First-principles data

EAM (force field) run on Al1 Fe2 W1 (P4/mmm, #123) finished: lowest zone-center optical phonon frequency (negative if imaginary) = 155.9 cm⁻¹
rev-vdW-DF2 run on Pd2 Sc2 Sn1(100) slab (P4/mbm, #127), 15.0 Å film (remark: doubtful: it includes the strain energy of another functional's geometry) finished: specific surface energy = 1.5 J/m²
PET-MAD-S 1.6 (machine-learned potential) run on TaW3Mo (Fmm2) finished: modulus of rigidity (Hill average) = 100.1 GPa, Hill Young's modulus E_H = 258.9 GPa, Poisson's ratio (Voigt–Reuss–Hill average) = 0.293, polycrystalline longitudinal sound velocity = 4.498 km/s, transverse sound velocity v_t of the polycrystalline aggregate = 2.433 km/s, Θ_D (elastic) = 319.0 K
HSE06 run on Ag1 Au1 In6 Ni4 (P2/m, #10), neutral antisite Ag on the Ni sublattice (site 3 of 4), 36-atom cell, from the pure elements (remark: doubtful: it includes the strain energy of another functional's geometry) finished: ΔE_f = 0.7 eV
HSE06 run on Cd2 Hg1 Mg1 Te4 (Pm, #6), substitutional Cu on the Mg site, 1 in 4 finished: computed largest energy gap near the Fermi level = 1.136 eV, computed highest occupied to lowest unoccupied eigenvalue gap = 0.000 eV
r2SCAN run on C3 Fe1 La3(010) slab (Cmcm, #63), 10.6 Å film finished: net magnetization = 0.3 μ_B/atom
PBEsol run on Au2 Cu8 Si1(100) slab (C2/m, #12), 12.7 Å film finished: DOS within ~0.2 eV of E_F = 0.279 states/eV per atom
r2SCAN run on Ca2 Mg1 O6 Ru1 (C2/m, #12), neutral Ru monovacancy, 40-atom cell finished: average nearest-neighbor outward relaxation at the defect site = 0.108 Å, maximum host-atom displacement Δr_max = 0.455 Å
optPBE-vdW run on Fe6 Ge6 Zr1 (P6/mmm, #191), neutral antisite Fe on the Ge sublattice (site 2 of 3), 39-atom cell, from the pure elements (remark: not the ground state; doubtful: it includes the strain energy of another functional's geometry) finished: ΔE_f = 0.5 eV
PBEsol run on Au2 Gd2 Sn1 (P4/mbm, #127), substitutional Sb on the Sn site, 1 in 6 finished: DOS within ~0.4 eV of E_F = 1.024 states/eV per atom, spin polarisation near the Fermi level = -52.56 %, total magnetization of the cell = 84.77 μB, largest local spin magnetic moment μ_spin = 6.965 μB
r2SCAN run on Ba2 Mg3 Si4 (P-1, #2), substitutional As on the Si site (site 2 of 4), 1 in 16 finished: DOS within ~0.4 eV of E_F = 0.235 states/eV per atom
PET-MAD-S 1.6 (machine-learned potential) run on In1 Sb1 Sn1 (P3m1, #156), substitutional Pb on the In site, 1 in 9 finished: ΔE_sub = 0.2 eV